Within PBEsol, NiAs-type titanium monoantimonide is found to have a resistivity at 300 K of 49.5 μΩ cm.
monoclinic lanthanum cobalt manganite (La2CoMnO6) (space group C2/m) was studied in r²SCAN, where its mean electron effective mass equals 1.30 electron masses.
trigonal Ta3SeI4Br3 (space group P3m1) was studied in r2SCAN+rVV10, where its share of the heat-carrying phonons' scattering that is by four-phonon collisions at 300 K by the Boltzmann equation in r2SCAN equals 4 % and its lattice thermal conductivity in r2SCAN with dispersion forces at 300 K in the best direction equals 4.3 W/(m K).
hexagonal FeNbN2 (space group P63/mmc) was studied in r²SCAN, where its largest atomic moment equals 3.59 μB, its magnetisation equals 0.00 T, its size of the spin polarisation at Fermi level equals 0.0 % and its lead of parallel spins over the best other order equals -63.9 meV per magnetic atom.